Calculated properties

When Ca4PdAu2Ag [#166] is calculated with r2SCAN+D3(BJ)+SOC, the density of states within about 0.4 eV of the Fermi energy is 0.528 states/eV per atom.
When Al substituting for Ge in Fe3Ge [Fm-3m] (1 in 8) is calculated with r2SCAN, the density of states within about 0.4 eV of the Fermi energy is 0.789 states/eV per atom, the spin polarization near the Fermi level is -52.23 %, the total spin moment per cell is 57.22 Bohr magnetons and the largest atomic spin magnetic moment is 2.708 Bohr magnetons.
When a substitutional Sc impurity at the Zr site (site 2 of 2) in Zr4Ti2NbN7 [#166] (8.33% Sc substitution) is calculated with GAM, the density of states within about 0.4 eV of the Fermi energy is 0.386 states/eV per atom.
When Cr2GaC MAX phase [P63/mmc] is calculated with BEEF-vdW, the density of states within about 0.4 eV of the Fermi energy is 0.929 states/eV per atom.
When a neutral Cu-on-Ge antisite (site 1 of 3) in La2Cu3GaGe4 [#115] (simulation box of 30 atoms) is calculated with HSE06, the density of states within about 0.4 eV of the Fermi energy is 0.238 states/eV per atom.
We ran r2SCAN+rVV10 on neutral interstitial Ta in TaMo3S7Te [#156] (simulation box of 36 atoms) and found that its density of states within about 0.4 eV of the Fermi energy is 0.222 states/eV per atom.
We ran r2SCAN+SOC on a neutral Bi-site vacancy in Sc4BiSe2 [#11] (simulation box of 28 atoms) and found that its density of states within about 0.4 eV of the Fermi energy is 0.715 states/eV per atom.
We ran BLYP on NaSr2Ta3O9 [#164] and found that its density of states within about 0.4 eV of the Fermi energy is 0.195 states/eV per atom.